Simulation summary

With r2SCAN meta-GGA, we obtain for YCaSi2 (space group No. 38) a nearest neighbours (Si–Si) of 2.46 Å, a nearest neighbours (Y–Si) of 3.00 Å and a nearest neighbours (Ca–Si) of 3.02 Å.

Calculations on iridium(III) bromide (space group No. 162) with r2SCAN+rVV10 yield a nearest neighbours (Ir–Br) of 2.49 Å.

Calculations on Sr2Li3C6O6N6F (space group No. 176) with r2SCAN meta-GGA yield a nearest neighbours (C–O) of 1.28 Å, a nearest neighbours (C–N) of 1.35 Å, a nearest neighbours (Li–F) of 1.91 Å and a nearest neighbours (Sr–F) of 2.60 Å.

Calculations on Mg6Sr2Ge3 (space group No. 189) with r2SCAN meta-GGA yield a nearest neighbours (Mg–Ge) of 2.67 Å and a nearest neighbours (Sr–Mg) of 3.44 Å.

Calculations on KRa2ReO6 (space group P21/c) with r2SCAN meta-GGA yield a nearest neighbours (Re–O) of 1.88 Å, a nearest neighbours (K–O) of 2.56 Å and a nearest neighbours (Ra–O) of 2.77 Å.

Calculations on Ba2SrPuO6 (space group P21/c) with r2SCAN+U yield a nearest neighbours (Pu–O) of 2.06 Å, a nearest neighbours (Sr–O) of 2.46 Å and a nearest neighbours (Ba–O) of 2.66 Å.

Calculations on AgIn2Ga (space group Amm2) with r2SCAN meta-GGA yield a nearest neighbours (Ag–Ga) of 2.69 Å, a nearest neighbours (In–Ga) of 2.78 Å and a nearest neighbours (Ag–In) of 2.80 Å.

With r2SCAN+rVV10, we obtain for ordered WTe0.5S1.5 (space group No. 187) a nearest neighbours (W–S) of 2.43 Å and a nearest neighbours (W–Te) of 2.69 Å.